First-principles data

We ran r2SCAN+rVV10 on Tl2PaU2S6 (space group C2/m) and found that its electron density of states mass is 4.7 m_e, its effective density of conduction states at 300 K is 2.5e+20 per cm³, its distance to the next conduction band of its spin is 0.00 eV, its hole mass is 13 m_e, its hole density of states mass is 9.9 m_e and its effective density of valence states at 300 K is 7.8e+20 per cm³. We ran r²SCAN on AgPd(IO3)3 (space group P-1) and found that its electron density of states mass is 5.6 m_e, its effective density of conduction states at 300 K is 3.3e+20 per cm³, its distance to the next conduction band is 0.17 eV, its hole mass is 11 m_e, its hole density of states mass is 7.5 m_e and its effective density of valence states at 300 K is 5.1e+20 per cm³. We ran r2SCAN+rVV10 on Na3Dy2YTe6 (space group C2/m) and found that its electron density of states mass is 1.3 m_e, its effective density of conduction states at 300 K is 3.5e+19 per cm³, its distance to the next conduction band is 0.33 eV, its hole mass is 0.52 m_e, its hole density of states mass is 1.0 m_e and its effective density of valence states at 300 K is 2.7e+19 per cm³. When BiPO4 (space group P21/m) is calculated with r²SCAN, the electron density of states mass is 0.97 m_e, the effective density of conduction states at 300 K is 2.4e+19 per cm³, the distance to the next conduction band is 0.45 eV, the hole mass is 0.89 m_e, the hole density of states mass is 1.7 m_e and the effective density of valence states at 300 K is 5.5e+19 per cm³. When DyMoO4F (space group P2_1/c) is calculated with r²SCAN, the electron density of states mass is 6.1 m_e, the effective density of conduction states at 300 K is 3.8e+20 per cm³, the distance to the next conduction band is 0.00 eV, the hole mass is 3.5 m_e, the hole density of states mass is 4.5 m_e and the effective density of valence states at 300 K is 2.4e+20 per cm³. When KIBr (space group I4/mmm) is calculated with r2SCAN+rVV10, the electron density of states mass is 1.1 m_e, the effective density of conduction states at 300 K is 3e+19 per cm³, the distance to the next conduction band is 2.34 eV, the hole mass is 1.8 m_e, the hole density of states mass is 6.1 m_e and the effective density of valence states at 300 K is 3.8e+20 per cm³. We ran r²SCAN on K5Eu2Si4O13F (space group P2_1/m) and found that its electron density of states mass is 8.7 m_e, its effective density of conduction states at 300 K is 6.5e+20 per cm³, its distance to the next conduction band of its spin is 0.00 eV, its distance to the conduction bottom of the other spin is 3.78 eV, its hole mass is 35 m_e and its hole density of states mass is 8.2 m_e. We ran r2SCAN+rVV10 on Eu2SiSe4 (space group P2_1/m) and found that its electron density of states mass is 0.31 m_e, its effective density of conduction states at 300 K is 4.4e+18 per cm³, its distance to the next conduction band of its spin is 0.36 eV, its distance to the conduction bottom of the other spin is 0.46 eV, its hole density of states mass is 12 m_e and its effective density of valence states at 300 K is 1.1e+21 per cm³. We ran r2SCAN+U on MnFe3O5 (space group Cmcm) and found that its electron density of states mass is 14 m_e, its effective density of conduction states at 300 K is 1.3e+21 per cm³, its distance to the next conduction band of its spin is 0.00 eV, its hole mass is 8.4 m_e, its hole density of states mass is 8.9 m_e and its effective density of valence states at 300 K is 6.6e+20 per cm³. When zinc indium telluride (space group P-42m) is calculated with r2SCAN+rVV10, the electron density of states mass is 0.41 m_e, the effective density of conduction states at 300 K is 6.6e+18 per cm³, the distance to the next conduction band is 0.00 eV, the hole mass is 0.55 m_e, the hole density of states mass is 1.3 m_e and the effective density of valence states at 300 K is 3.6e+19 per cm³. We ran r²SCAN on RbKNpF6 (space group P-31c) and found that its electron density of states mass is 32 m_e, its effective density of conduction states at 300 K is 4.6e+21 per cm³, its distance to the next conduction band of its spin is 0.00 eV, its hole density of states mass is 35 m_e, its effective density of valence states at 300 K is 5.1e+21 per cm³ and its distance to the next valence band of its spin is 0.00 eV. We ran r²SCAN on Sc6ReO12 (space group R-3) and found that its electron density of states mass is 11 m_e, its effective density of conduction states at 300 K is 8.7e+20 per cm³, its distance to the next conduction band of its spin is 0.00 eV, its hole mass is 43 m_e, its hole density of states mass is 22 m_e and its effective density of valence states at 300 K is 2.6e+21 per cm³.